- InGaSe₂ (P2₁/m): r2SCAN+SOC hole effective mass (harmonic mean over directions) 0.641 mₑ